Simulation summary

hexagonal AlTi<sub>2</sub>N [P6<sub>3</sub>/mmc, #194], MAX phase, uniaxial tension along [10-10], all other stress components relaxed | r2SCAN | transverse strain (perpendicular to the load and to [-12-10], at 1% tensile strain): -0.3 % | transverse strain (perpendicular to the load and to [-12-10], at 2.5% tensile strain): -0.6 % | transverse strain (perpendicular to the load and to [-12-10], at 5% tensile strain): -1.3 % | transverse strain (perpendicular to the load and to [-12-10], at 7.5% tensile strain): -1.9 % | transverse strain (perpendicular to the load and to [-12-10], at 10% tensile strain): -2.6 % | transverse strain (perpendicular to the load and to [-12-10], at 12.5% tensile strain): -3.3 %